Calculated properties

Mo$_{2}$O$_{3}$ (Pbca) by r²SCAN+U -> compression modulus 204 GPa